DFT-r2SCAN gives a Zn atom (bonded to 4 O at 1.89 to 2.04 Å) in low-density a-InGaZnO₄ (ρ = 4.75 g/cm³) (pristine, quenched model 4) (remark: such values missed their lab check; a learned potential made the glass) a ⁶⁷Zn quadrupolar coupling constant C_Q of 23.1 MHz and a η_Q of 0.14.